First-principles data

formula  space group  case  experiment  method  remark  result
InZnCaBa  F-43m  -  -  HSE06  -  density of states within about 0.2 eV of the Fermi energy 0.591 states/eV per atom; mean magnitude of the group velocity on the Fermi surface 5.516 10⁵ m/s
Al5Pt4Rh(101)  P4/m  t_film = 8.5 Å  -  r²SCAN+SOC  -  density of states within about 0.2 eV of the Fermi energy 0.347 states/eV per atom
Co2MoTi3Ge3  Amm2  -  -  SevenNet-0 (machine-learned potential)  -  GH 34.36 GPa; aggregate Young's modulus Y (VRH) 96.11 GPa; maximum zone-centre phonon frequency ω_max of the modelled cell 280.7 cm^-1; Poisson's ratio (Voigt–Reuss–Hill average) 0.398; longitudinal sound speed in the polycrystalline material 5.276 km/s; aggregate shear-wave velocity VS 2.168 km/s
Ta2Hf2C3  R3m  -  -  PET-OMAD-S (machine-learned potential)  -  formation energy per atom -0.76 eV atom⁻¹
AgAu2RhSc4(10-10)  R-3m  t_film = 6.8 Å  -  r2SCAN  -  average nearest-neighbour interatomic distance 2.717 Å; slab thickness between the outermost nuclei 5.488 Å; minimum atomic pair distance r_min 2.559 Å
NiPtNb2  P4/mmm  aluminum incorporated on the nickel sublattice, 1-in-8 replacement  -  optPBE-vdW  doubtful: it includes the strain energy of another functional's geometry  substitutional energy -0.41 eV
ordered In0.25Al0.75As0.5P0.5  Pmm2  -  -  r²SCAN0  -  theoretical band gap 2.58 eV
ZrMg6O8  Fm-3m  selenium incorporated on the oxygen sublattice (5-fold site), 1-in-32 replacement  -  MACE-MPA-0+D3(BJ) (machine-learned potential)  -  substitutional energy 5.24 eV
Al2NiIr2Ru3(110)  P4/mmm  t_film = 3.9 Å  -  HSE06  -  theoretical band gap 0.00 eV
ordered Mg0.1Cd0.1Zn0.8Te  P1  -  -  DD-r²SCANH  -  theoretical largest spacing between adjacent energy levels near the Fermi level 2.298 eV; theoretical gap between the highest occupied and lowest unoccupied levels 2.298 eV
ZrPtS3Te  P3m1  -  -  rev-vdW-DF2  -  bulk modulus B0 38 GPa
SnGe4Se4Te  R3m  (11-20) surface, 8.0 Å film  -  HSE06  -  IP 5.20 eV
TiNbCo2Pt2Al2  C222  -  -  PBEsol  -  magnetic moment 0.13 μB/atom
Al5In2Sb7  Imm2  neutral aluminum vacancy defect (site 2 of 3), relative to the pure elements, supercell of 28 atoms  -  r2SCAN  doubtful: it includes the strain energy of another functional's geometry  E_form 2.84 eV
ordered In0.125Ga0.875Se0.625S0.375  P1  tellurium incorporated on the sulfur sublattice (site 3 of 3), 1-in-6 replacement  -  HSE06+D3(BJ)  -  theoretical largest spacing between adjacent energy levels near the Fermi level 1.912 eV; theoretical gap between the highest occupied and lowest unoccupied levels 1.912 eV
Fe3Co3Pt2Ni2  P4mm  (110) surface, 7.9 Å film  -  PBEsol  -  magnetic moment 1.55 μB/atom
germanium(II) oxide  Pmn2_1  -  GeO (phase not stated): formation enthalpy -261.9 kJ/mol (298.15 K, brown form)  SevenNet-0 (machine-learned potential)  doubtful: it includes the strain energy of another functional's geometry  formation energy per atom -1.18 eV atom⁻¹
calcium squarate  I4_1/amd  neutral carbon vacancy defect (3-fold site), 36-site supercell  -  r²SCAN+D3(BJ)  -  M_tot per cell 2 μB; largest on-site spin moment 0.705 μB
Ta5WRu4  P4/mmm  (101) surface, 9.4 Å film  -  PBEsol  -  work function 4.43 eV
manganese aluminum  Pm-3m  magnesium incorporated on the manganese sublattice, 1-in-16 replacement  -  r2SCAN  -  substitutional energy 0.97 eV
LaPd2ZnHg  F222  -  -  r2SCAN  -  aggregate shear-wave velocity VS 1.232 km/s; Debye temperature from elastic constants 151.2 K
Y2Pd5Cu5  Pmmm  Zr substituting for Y (18-fold site), 1 in 4  -  r²SCAN+SOC  -  density of states within about 0.4 eV of the Fermi energy 0.373 states/eV per atom
Sn4AuSb3  Pmn2_1  -  -  r2SCAN  -  density of states within about 0.4 eV of the Fermi energy 0.154 states/eV per atom
GeSSe  Pccm  -  -  rVV10  -  formation energy per atom -0.26 eV atom⁻¹
Sn2OFBr(110)  Cmme  t_film = 7.7 Å  -  PBEsol  -  E_surf 0.27 J m⁻²
Cu5AgP  P4/mmm  oxygen incorporated on the phosphorus sublattice, 1-in-4 replacement  -  vdW-DF2  -  density of states within about 0.4 eV of the Fermi energy 0.334 states/eV per atom
β1-potassium hexafluorouranate(IV)  -  (10-10) surface, t_film = 11.3 Å  -  HSE06  -  E_vac − E_CBM 1.59 eV
InIr2Zr(100)  I4/mmm  t_film = 8.6 Å  -  vdW-DF-C09  doubtful: it includes the strain energy of another functional's geometry  E_surf 2.39 J m⁻²
Si2CN4  Pc  palladium incorporated on the silicon sublattice, 1-in-8 replacement  -  PBEsol  doubtful: it relaxed to a cell whose proportions differ from the given one's by over 8%  substitutional energy 7.48 eV
tungsten trisulphide  P4/nmm  -  -  HSE12  -  cell volume per atom 31.8 Å³/atom
KNaCd2Sb2  P-3m1  -  -  WC  -  density of states within about 0.2 eV of the Fermi energy 0.050 states/eV per atom
GaSrNaF6  P312  oxygen incorporated on the fluorine sublattice, dopant: O, 5.56%  -  r2SCAN  doubtful  theoretical largest spacing between adjacent energy levels near the Fermi level 3.508 eV